DFT results

crystal & space group & theory & result \\
\hline
GeF(OEt)3, 200 °C & - & B3LYP-D3(BJ) saddle energies with OrbMol vibrations in transition-state theory & log10 of the oxide selectivity 1.30 \\
Al48N48:S & - & r2SCAN (Freysoldt) & energy depth of the (+/−) defect level 0.0305 eV; vertical (optical) ionisation energy 0.645 eV \\
Ta6ZrB14 & #175 & r2SCAN meta-GGA & volume per atom 9.3 Å³/atom \\
CsCl-type CoTi (110) & - & PET-MAD, on a structure that it relaxed and DFT didn't & MLIP adsorption energy E_ads of Cl at the MLIP-relaxed geometry -2.35 eV; ΔE_ads of OH (ML potential for both geometry optimisation and energy) -1.98 eV; MLP-predicted Ead of Cl minus that of OH on the MLP-relaxed structure -0.38 eV \\